Simulation summary

Formula; System; Functional; Remark; Shortest Zr-N bond distance [angstrom]; Distance from Zr to its farthest bonded N neighbor [angstrom]; Perpendicular height above the outermost heavy atom of the adsorbate-free substrate [angstrom]
silylated SiO₂ (α-cristobalite, (101) face) with 2.4 –OSi(CH₃)₃ and 2.4 residual OH per nm²; "Zr atom (in a molecule with no bond to the surface; bonded to 4 N) of intact adsorbed Zr(NEtMe)4, coverage 0.61 per nm²"; r²SCAN+rVV10; one of several forms of this termination; 2.05; 2.08; 2.0